a-InGaZnO4 at a low density of 5.53 g/cm³, O atom (of a hydroxyl; neighbours Ga at 1.92 Å (which has 5 O), Zn at 2.09 Å (4 O), Zn at 2.13 Å (4 O); H at 0.979 Å; 0.98 Å from the defect) at interstitial H (charge +1; as a hydroxyl; nearest metals Zn at 2.4 Å, Zn at 2.4 Å, Zn at 2.4 Å, Ga at 2.4 Å and In at 2.7 Å) / r²SCAN (remark: not checked against measurements; a learned potential made the glass; without the cell's charged background, about 0.2 eV higher per unit of positive charge; with the core hole its sign may differ) / initial-state chemical shift of the O 1s binding energy from its mean in the defect-free film: 1.08 eV / initial-state O 1s core-level shift (CLS) from the same atom's binding energy in the pristine structure: 1.56 eV